revPBE predicts that FeCoSi4 (Fd-3m) has a near-Fermi-level density of states (DOS, window half-width ≈ 0.4 eV) of 0.573 states/eV per atom.
DFT-PBEsol predicts that Cd6SSe2Te3 (C2/m) has a near-Fermi-level density of states (DOS, window half-width ≈ 0.4 eV) of 0.260 states/eV per atom.
DFT-PBEsol predicts that LuBa2Cu3O6 (No. 123) (-1% (110) biaxial strain) has a near-Fermi-level density of states (DOS, window half-width ≈ 0.4 eV) of 0.360 states/eV per atom, an energy relative to the unstrained structure of 1.616 meV atom⁻¹ and a mean in-plane normal stress in the tension-positive convention of -1.974 GPa.
DFT-PBE predicts that Si2GeSn (Cm) has a near-Fermi-level density of states (DOS, window half-width ≈ 0.4 eV) of 0.113 states/eV per atom.
DFT-PBE predicts that TaNb2WC2 (P3m1) (-3% biaxial strain in the (0001) plane) has a near-Fermi-level density of states (DOS, window half-width ≈ 0.4 eV) of 0.391 states/eV per atom, an energy relative to the unstrained structure of 42.12 meV atom⁻¹ and a mean in-plane normal stress in the tension-positive convention of -16.98 GPa.
SCAN gives GeBi2Ga2Te7 (P-3m1) a near-Fermi-level density of states (DOS, window half-width ≈ 0.4 eV) of 0.326 states/eV per atom.
DFT (LDA) gives Ti3C2Ge (No. 194) a near-Fermi-level density of states (DOS, window half-width ≈ 0.4 eV) of 0.322 states/eV per atom.
DFT-PBEsol predicts that MnPt (P4/mmm) (+1% biaxial strain in the (001) plane) (remark: doubtful: the run may have ended in a false, metastable or unconverged electronic or spin state) has a near-Fermi-level density of states (DOS, window half-width ≈ 0.4 eV) of 0.571 states/eV per atom, a frequency of the highest optical mode at Γ in the computed cell of 233.9 cm^-1, a largest single-site spin moment (m_max) of 3.486 μB, an energy relative to the unstrained structure of 1.759 meV atom⁻¹ and a mean in-plane normal stress in the tension-positive convention of 2.217 GPa. As measured, unstrained MnPt (P4/mmm) has an ordered moment of 4.3 μB (for Mn, atomically ordered).
DFT-PBE gives Nb5Ge3 (No. 140) (-1% (001) biaxial strain) a near-Fermi-level density of states (DOS, window half-width ≈ 0.4 eV) of 0.439 states/eV per atom, an energy relative to the unstrained structure of 3.769 meV atom⁻¹ and a mean in-plane normal stress in the tension-positive convention of -3.554 GPa.
revTPSS predicts that WMo2ReS8 (No. 187) has a near-Fermi-level density of states (DOS, window half-width ≈ 0.4 eV) of 0.249 states/eV per atom.
DFT (r2SCAN) predicts that TaNbCo4 (R-3m) (no spin) has a near-Fermi-level density of states (DOS, window half-width ≈ 0.4 eV) of 1.377 states/eV per atom.
PBE+D3(BJ) predicts that NbSSe (No. 187) (remark: doubtful) has a near-Fermi-level density of states (DOS, window half-width ≈ 0.4 eV) of 0.694 states/eV per atom.
DFT (LDA) gives Al6NP3Sb2 (No. 156) a near-Fermi-level density of states (DOS, window half-width ≈ 0.4 eV) of 0.093 states/eV per atom.
WC gives CoWP (No. 62) ((001) in-plane biaxial strain of +3%, no out-of-plane cell relaxation) a near-Fermi-level density of states (DOS, window half-width ≈ 0.4 eV) of 0.638 states/eV per atom, an energy relative to the unstrained structure of 40.04 meV atom⁻¹ and a mean in-plane normal stress in the tension-positive convention of 16.43 GPa.
rev-vdW-DF2 gives LaYRh6Al4 (No. 191) (using the LaYRh6Sn4 cell parameters) (remark: doubtful) a near-Fermi-level density of states (DOS, window half-width ≈ 0.4 eV) of 0.718 states/eV per atom.
DFT-PBE gives spinel MnNi2O4 (remark: not the ground state; doubtful) a near-Fermi-level density of states (DOS, window half-width ≈ 0.4 eV) of 0.617 states/eV per atom and a degree of spin polarisation around EF of 47.24 %.